Computed values

[r²SCAN] β-PtO2 [Pnnm, orthorhombic], interstitial hydrogen (H_i): volume that one added H atom takes up = 5.3 Å³, change of the cell's net moment with one H atom added = 0.00 μB